| compound | symmetry | case | functional | result | measured |
|---|---|---|---|---|---|
| NaClO3 | P213 | - | GGA-PBE | calculated density 2.34 g cm⁻³; cohesive energy (E_coh) 3.04 eV atom⁻¹ | density = 2.49 g/cm³ (FeSi type) |
| Cs2KBiF6 | Fm-3m | - | HSE | theoretical Eg^dir 6.44 eV; theoretical Eg^SOC 5.38 eV; calculated density 4.59 g cm⁻³; signed distance to the hull of all other phases (positive above) 6 meV/atom | - |
| Zn2Zr | P6/mmm | - | GGA-PBE | formation energy from the elements -0.30 eV atom⁻¹ | Zn2Zr (Fd-3m): formation enthalpy = -148 kJ/mol (298 K) |
| IrBiLaO6 | P-1 | - | r²SCAN | net spin moment 0.00 μB per atom | - |
| Zn2RbSbAs | P4/mmm | - | r2SCAN+rVV10 | calculated density 5.31 g cm⁻³; signed distance to the hull of all other phases (positive above) 6 meV/atom; cohesive energy (E_coh) 2.41 eV atom⁻¹; DOS(EF) 0.17 per eV per atom | - |
| GaZnSc2 | Fm-3m | - | r²SCAN | net spin moment 0.00 μB per atom | - |
| PtI3Cl | Cc | - | r2SCAN+rVV10 | calculated density 5.96 g cm⁻³; cohesive energy (E_coh) 2.59 eV atom⁻¹ | - |
| PrRbO2 | Cmcm | U: 5, valence: 3 | r2SCAN+U, with Pr³⁺ and U = 5 eV | Eg (r2SCAN+U, 4f electrons included) 3.06 eV | - |
| Rh2BeAl | P4/mmm | - | r²SCAN | volume per atom 11.9 A^3/atom | - |
| ReBa2NaH6 | Fm-3m | - | HSE | theoretical Eg^dir 2.29 eV | - |
| ordered Sr0.5Ca0.5Ga2 | P-6m2 | - | r²SCAN | net spin moment 0.00 μB per atom | - |
| Sn2AlHf5 | I4/mcm | - | r²SCAN | formation energy from the elements -0.45 eV atom⁻¹ | - |
| PbPdCs | P4/nmm | - | r²SCAN | volume per atom 36.2 A^3/atom | - |
| Ca2CN2Cl2 | C2/m | - | r²SCAN | calculated density 2.48 g cm⁻³; signed distance to the hull of all other phases (positive above) -21 meV/atom; cohesive energy (E_coh) 5.20 eV atom⁻¹ | - |
| SnCoMn | P63/mmc | - | GGA-PBE | largest local moment 3.16 μ_B; net magnetization 0.97 T; absolute value of the spin polarization at EF 19 %; energy of the lowest non-ferromagnetic order relative to the ferromagnetic state 4 meV per magnetic atom | saturation moment per atom = 0.7 μB (Ni2In type) |
| Al2YbSi2 | P-3m1 | - | r²SCAN | G-modulus 47 GPa; E 116 GPa | - |